Task: estimate the r2SCAN result for an In atom (neighbours O at 2.11, 2.14, 2.23, 2.24, 2.28 and 2.35 Å; nearest metal Ga at 3.03 Å; 5.74 Å from the defect) at an O vacancy with one H 2.5 Å away (charge 0; as H on metal; the missing O was bonded to 2 In and 2 Zn; the metals nearest to the vacant site are In at 2.3 Å, Zn at 2.4 Å, Zn at 2.4 Å, In at 2.8 Å and Zn at 2.9 Å) in InGaZnO4 in the amorphous state (remark: a learned potential made the glass; it may ionize in a larger cell; this form is never the stable one in HSE06).
Answer: atomic s spin population ρs in the PAW sphere 0.008 electrons, np↑ − np↓ within the atomic PAW sphere 0.002 electrons and atomic d spin population ρd within the PAW radius 0.001 electrons

Q: What does r2SCAN give for the O2 interstitial in amorphous Ga-Zn oxide with a cation ratio of Ga:Zn = 1:1 (charge 0, as a triplet O2 molecule, with O bonded to Zn at 2.33 Å, and O bonded to no metal) (remark: a learned potential made the glass)?
A: The d(O–O) is 1.218 Å, the highest local vibrational mode frequency of the defect (harmonic, frozen host) is 1474 cm^-1 and the Bader charge averaged over those O atoms is -0.08 e.

Q: What does r2SCAN give for an added Au atom in a-MoN (geometry-optimized from the largest cavities, site average) (remark: a learned potential made the glass)?
A: The Bader charge of Au at the transition state of the easiest hop is -0.29 e, the volume enclosed by the zero-flux surfaces around Au at the lowest-barrier hop's saddle point is 20.4 Å^3, the Au magnetic moment at the saddle point of the easiest hop is 0 μ_B and the d_min(Au–X), X = any atom, at the lowest-energy-barrier saddle point is 2.27 Å.

Q: What does rev-vdW-DF2 on r2SCAN+rVV10 geometries give for one Cd atom on free-standing monolayer 1H-MoSe2 with two Se vacancies, one in each face and as close as they can be (remark: the same calculation in r2SCAN+rVV10 missed its lab check)?
A: The binding energy at the most stable site, relative to the free atom (positive = bound) is 0.01 eV, the penetration transition-state energy vs. free atom is 2.17 eV, the energy change from an adatom on the pristine sheet to the most stable site is 0.16 eV and the energy difference between the penetration transition state and an adatom on the pristine sheet, positive if the transition state is higher is 2.34 eV.

Task: estimate the r2SCAN on HSE06 geometries result for the (C_Al–Ca_Al) defect complex in alpha-Al2O3 (R-3c) (charge -3, spin 1/2, about C1 symmetry, nucleus: Al with 6 O at 1.81 to 2.04 Å, 2.78 Å from the atom with the most spin).
Answer: ²⁷Al quadrupolar coupling constant -3.26 MHz and net unpaired spin inside the atomic Voronoi polyhedron 0.011 electrons

Task: estimate the r2SCAN result for a Ga atom (with a share of the trapped electrons; neighbours O at 1.87, 1.92 and 1.98 Å; nearest metal Ga at 2.56 Å; 1.45 Å from the defect) at an O vacancy (charge 0; the missing O was bonded to 2 Ga and 1 Zn; nearest metals Ga at 1.4 Å, Ga at 1.6 Å, Zn at 2.4 Å, Ga at 3.1 Å and Ga at 3.3 Å) in amorphous Ga-Zn oxide (Ga:Zn = 2:1) (remark: such values missed their lab check; a learned potential made the glass).
Answer: ⁷¹Ga quadrupole coupling constant (C_Q) -14.2 MHz and electric field gradient asymmetry parameter 0.52

Q: What does HSE06 ΔSCF on r2SCAN+rVV10 geometries give for a surface Si atom (bonded to 2 Si and Ge, and to O of the adsorbate; 0.7 Å below the adsorbate-free surface's top heavy atom) beside intact adsorbed HCOOH on bare Si0.5Ge0.5(100) slab with surface dimers buckled in a p(2 × 2) pattern (surface coverage 0.82 nm⁻²) (remark: one random arrangement of the alloy)?
A: The BE(Si 2p3/2) relative to E_vac of the surface prior to adsorption (single-line experimental calibration) is 105.14 eV and the XPS chemical shift of Si 2p3/2 from the substrate component is 0.91 eV.

Q: What does r2SCAN+rVV10 on rescaled PBEsol geometries give for palladium as a solute on the (100) face of Cu (Fm-3m) (surface: vicinal (9 -1 1) (no reconstruction), step-edge direction: [011], terrace width: 11.4 Å, coverage: 1 Pd per 7.6 Å of step) (remark: this method missed its lab check)?
A: The E_terrace − E_step (total energies at the most stable site of each kind, positive if the step is preferred) is 0.07 eV, the shift in step-edge energy per unit length for terrace-to-step transfer of palladium is -9 meV/Å, the log₁₀ of the step/terrace Boltzmann population ratio per site at 25 °C (lowest-energy site of each, dilute limit) is 1.1, the log₁₀ of the step/terrace Boltzmann population ratio per site at 200 °C (lowest-energy site of each, dilute limit) is 0.7 and the log₁₀ of the step/terrace Boltzmann population ratio per site at 400 °C (lowest-energy site of each, dilute limit) is 0.5.

Q: What does DD-RSH-CAM give for the point defect Ce_Ga in ordered Ga0.125Al0.875N (Cm) (ordered alloy) (remark: less sure for a partly filled d or f shell; not checked against measurements)?
A: The ε(+/0) − Ev is 3.21 eV and the Ec − ε(+/0) is 2.78 eV.

Q: What does PBEsol on HSE06+D3(BJ) geometries give for interstitial H (charge +1; 0.5 Å into the amorphous HfO2 from the interface; nearest its centre are H at 0.0 Å, O at 1.0 Å and O at 2.3 Å) in a stack of amorphous HfO2/monolayer WS2 stack (remark: atoms' shifts narrowly missed their lab check; one small model of the interface)?
A: The initial-state O 1s binding energy shift due to the defect, for a single atom 3.1 Å from the defect centre is 0.35 eV, the initial-state Hf 4f binding energy shift due to the defect, for a single atom 3.1 Å from the defect centre is -0.06 eV, the initial-state S 2p binding energy shift due to the defect, for a single atom 3.3 Å from the defect centre is 0.07 eV, the initial-state O 1s binding energy shift due to the defect, for a single atom 3.3 Å from the defect centre is 0.15 eV, the initial-state O 1s binding energy shift due to the defect, for a single atom 3.5 Å from the defect centre is 0.28 eV and the initial-state O 1s binding energy shift due to the defect, for a single atom 3.7 Å from the defect centre is 0.29 eV.

Q: What does optB88-vdW on rev-vdW-DF2 geometries give for an ordered monolayer of the alkyne C12H5F17 (R-C≡CH → RCC* + ½ H2, R = 1H,1H,2H,2H-perfluorodecyl) on Al(111) (clean surface) (2.42 × 10¹⁴ molecules/cm², 1 per cell) (remark: not checked against measurements; noisy by about 0.05 eV)?
A: The substrate work function before coating is 4.21 eV.

Q: What does HSE06 (relaxed in HSE06) give for interstitial H in amorphous In-Si oxide (In:Si = 5:1) (mean over samples) (remark: a learned potential made the glass; not checked against measurements; the RPA puts such levels lower in energy)?
A: The energy below the CB edge at which the formation energies of the most stable +1 site and the most stable -1 site cross (hydride only for charge -1) is -0.97 eV.

Task: estimate the r2SCAN+rVV10 result for initially bare tetragonal SrTiO3(001), TiO2-ended, after replacing 9.9 O per nm² by 2 F each (1.21 nm² cell) (remark: a rebuilt layer, which a real surface needn't reach; the slab may be too thin).
Answer: mean Bader charge (added F bonded to 2 Sr and 1 Ti, with at least one of those over 0.6 Å above it) -0.76 e, mean F-Ti bond length (added F bonded to 2 Sr and 1 Ti, with at least one of those over 0.6 Å above it) 1.912 Å and mean F-Sr bond length (added F bonded to 2 Sr and 1 Ti, with at least one of those over 0.6 Å above it) 2.569 Å

Q: What does PBEsol give for an α-PbO2-type (TiO2)_16 cell with Ga occupying 1 and V occupying 1 of the Ti positions (relaxed to zero stress, lowest-energy configuration sampled) (remark: the same calculation in r2SCAN+rVV10 missed its lab check; these methods wrongly put other TiO2 phases below rutile; the α-PbO2-type cell's phonons weren't tested)?
A: The energy relative to rutile is -22.9 meV per formula unit.

Task: estimate the PBE0-D3(BJ)/SMD//B3LYP-D4 result for the aqueous cleavage of the Zn-Te bond of Zn(OH)(H2O)2-TeH (a cluster model of ZnTe) by HCl (3 further explicit waters, etchant at 1 mol/L, its parts already together, a path on which the metal first binds the new group) (remark: this method missed its lab check; includes the metal's uptake of water; the metal may hold too few waters).
Answer: Gibbs free energy of association of the separated reactants into the reactant complex at 25 °C -61.9 kJ mol⁻¹, relative Gibbs energy of TS1 (Zn-Cl formation, 25 °C, separated reactants taken as zero) -41.7 kJ mol⁻¹, relative free energy of the pre-cleavage intermediate carrying a new non-aqua ligand on the metal (25 °C, sum of isolated reactants set to zero) -79.9 kJ mol⁻¹ and free energy of the product complex with respect to the isolated reactants at 25 °C -32.2 kJ mol⁻¹

Q: What does r2SCAN+rVV10 give for a freestanding (011)-oriented monoclinic Hf0.5Zr0.5O2 (P21/c) thin film with a thickness of 8 cation layers (Hf planes alternating with Zr planes, HCl coverage: 3 per 38 Å² cell on each face) (remark: not checked against measurements; some molecules are loosely bound and turn easily; sensitive to the arrangement of H)?
A: The mean bond length of Cl bound to 1 cation (at the face with the lower vacuum level) is 2.51 Å, the mean Bader charge of Cl bound to 1 cation (at the face with the lower vacuum level) is -0.67 e, the mean M–(μ_2-Cl) bond distance on the face with the lower vacuum energy level is 2.53 Å, the mean Bader (AIM) charge per Cl atom bonded to 2 cations at the face whose vacuum level lies lower is -0.66 e, the mean M–(μ_3-O) bond distance on the face with the lower vacuum energy level is 2.09 Å and the mean Bader (AIM) charge per O atom bonded to 3 cations at the face whose vacuum level lies lower is -1.29 e.